compound; symmetry; case; method; remark; Fermi-contact hyperfine coupling a for silicon-29 [MHz]; ²⁹Si anisotropic HFCC A_aniso (A∥ = A_iso + 2A_aniso) [MHz]
diamond cubic Si; Fd-3m; pair made of substitutional In and substitutional Au, charge 0, spin 1, about C3v symmetry, nucleus: Si with 4 Si at 2.35 to 2.36 Å, 5.93 Å from the atom with the most spin, mean of 6 alike; DD-PBE0 on HSE06 geometries; "the ground state is unsure; the isotropic part lacks core polarization"; -7.58; -2.02
4H-SiC; -; Be substitutional on Si, 4H polytype, charge 0, spin 1, on the hexagonal site of Si, about Cs symmetry, nucleus: Si with 4 C at 1.87 to 1.89 Å, 1.87 Å from the atom with the most spin, mean of 2 alike; DD-PBE0 on HSE06 geometries; the isotropic part lacks core polarization; 10.0; 0.20
Si2N2O; Cmc21; Bi on Si's site, charge 0, spin 1/2, about C1 symmetry, nucleus: Si with 1 O at 1.63 Å and 3 N at 1.68 to 1.72 Å, 4.67 Å from the atom with the most spin; DD-PBE0 on HSE06 geometries; the isotropic part lacks core polarization; 9.94; -0.66
zinc-blende Si0.5Ge0.5; F-43m; pair made of a Si monovacancy and a Sn substitutional on Ge, an ordered alloy, charge 0, spin 1, about C3v symmetry, nucleus: Si with 3 Ge at 2.39 to 2.44 Å and 1 Sn at 2.70 Å, 4.31 Å from the atom with the most spin, mean of 3 alike; r2SCAN on HSE06 geometries; "the ground state is unsure; probably depends on the cell's size; the isotropic part lacks core polarization"; -27.2; -4.06
quartz (SiO2); P3221; pair made of a K interstitial defect and a C substitutional on O, charge +1, spin 1, about C1 symmetry, nucleus: Si with 3 O at 1.59 to 1.63 Å and 1 C at 1.82 Å, 1.82 Å from the atom with the most spin; PBEsol on HSE06 geometries; the isotropic part lacks core polarization; 26.4; 1.37
beta-Si3N4; -; Ir interstitial defect, charge 0, spin 1/2, about C1 symmetry, nucleus: Si with 4 N at 1.74 to 1.82 Å and 1 Ir at 2.34 Å, 2.34 Å from the atom with the most spin; DD-PBE0 on HSE06 geometries; the isotropic part lacks core polarization; 12.1; -0.59
hafnon (HfSiO4); -; pair made of an Y substitutional on Hf and a Si-on-Hf antisite, charge 0, spin 1/2, about Cs symmetry, nucleus: Si with 5 O at 1.72 to 1.83 Å and 1 Si at 2.51 Å, part of the defect, 2.72 Å from the atom with the most spin; HSE; "a lower, rearranged state exists; the isotropic part lacks core polarization"; 0.19; -0.54
beta-Ga2O3; -; pair made of a Si substitutional on Ga and a Be substitutional on Ga, charge +1, spin 1/2, on the Ga site with 4 O at a mean 1.84 Å and the Ga site with 4 O at a mean 1.84 Å, about Cs symmetry, nucleus: Si with 4 O at 1.64 to 1.65 Å, part of the defect, 3.22 Å from the atom with the most spin; HSE; the isotropic part lacks core polarization; 0.78; -0.48
h-BN; P63/mmc; Mg on B's site next to Si on B's site, at the measured lattice, charge +1, spin 1/2, about C1 symmetry, nucleus: Si with 4 N at 1.63 to 1.99 Å, part of the defect, 4.05 Å from the atom with the most spin; r2SCAN on HSE06 geometries; the isotropic part lacks core polarization; -10.4; -2.68
hexagonal La2O3; P-3m1; pair made of a Si substitutional on La and a N substitutional on O, charge +1, spin 1/2, on the O site with 6 La at a mean 2.73 Å, about Cs symmetry, nucleus: Si with 4 O at 1.65 to 1.68 Å, part of the defect, 3.62 Å from the atom with the most spin; PBEsol on HSE06 geometries; "this charge is never the stable one; the isotropic part lacks core polarization"; 1.04; -0.37